First-principles data

[r2SCAN meta-GGA] crystalline TaTiN₂ gate electrode on a-Al₂O₃ (remark: a learned potential made the glass; this method failed its lab check): gate electrode EWF = 5.395 eV
[r2SCAN meta-GGA] largely disordered HfPt gate electrode on a-ZrO₂, with 7 O/nm² at the interface (remark: a learned potential made the glass; this method failed its lab check): gate electrode EWF = 3.772 eV
[r2SCAN meta-GGA] crystalline Nb₃ZrC₄ gate electrode on a-Al₂O₃, with 4.5 O/nm² at the interface (remark: a learned potential made the glass; this method failed its lab check): gate electrode EWF = 3.883 eV
[r2SCAN meta-GGA] largely disordered CaZn gate electrode on a-HfO₂, with 7 O/nm² at the interface (remark: a learned potential made the glass; this method failed its lab check): gate electrode EWF = 3.456 eV
[r2SCAN meta-GGA] largely disordered BaHf gate electrode on a-HfO₂, with 7 O/nm² at the interface (remark: a learned potential made the glass; this method failed its lab check): gate electrode EWF = 3.425 eV
[r2SCAN meta-GGA] largely disordered Be₃Ti gate electrode on a-Al₂O₃, with 7 O/nm² at the interface (remark: a learned potential made the glass; this method failed its lab check): gate electrode EWF = 3.761 eV
[r2SCAN meta-GGA] crystalline NbN gate electrode on a-HfO₂, with 4.5 O/nm² at the interface (remark: a learned potential made the glass; this method failed its lab check): gate electrode EWF = 4.870 eV
[r2SCAN meta-GGA] crystalline Zr₃AlN₄ gate electrode on a-ZrO₂ (remark: a learned potential made the glass; this method failed its lab check): gate electrode EWF = 5.078 eV
[r2SCAN meta-GGA] crystalline TiWC₂ gate electrode on a-HfSiO₄, with 2 O/nm² at the interface (remark: a learned potential made the glass; this method failed its lab check): gate electrode EWF = 5.471 eV
[r2SCAN meta-GGA] crystalline Ni₃Nb gate electrode on a-Al₂O₃ (remark: a learned potential made the glass; this method failed its lab check): gate electrode EWF = 4.139 eV
[r2SCAN meta-GGA] largely disordered HfNi gate electrode on a-HfO₂, with 4.5 O/nm² at the interface (remark: a learned potential made the glass; this method failed its lab check): gate electrode EWF = 3.600 eV
[r2SCAN meta-GGA] crystalline Ta₃Ir gate electrode on a-HfSiO₄, with 4.5 O/nm² at the interface (remark: a learned potential made the glass; this method failed its lab check): gate electrode EWF = 4.452 eV
[r2SCAN meta-GGA] Al₃Mg gate electrode on a-Al₂O₃ (remark: a learned potential made the glass; this method failed a lab check: effective work function on HfO₂): gate electrode EWF = 3.528 eV
[r2SCAN meta-GGA] largely disordered AlPd gate electrode on a-ZrO₂, with 2 O/nm² at the interface (remark: a learned potential made the glass; this method failed its lab check): gate electrode EWF = 3.872 eV
[r2SCAN meta-GGA] largely disordered Pb gate electrode on a-ZrO₂ (remark: a learned potential made the glass; this method failed its lab check): gate electrode EWF = 3.953 eV
[r2SCAN meta-GGA] largely disordered Sr₃Ni gate electrode on a-Al₂O₃ (remark: a learned potential made the glass; this method failed its lab check): gate electrode EWF = 3.054 eV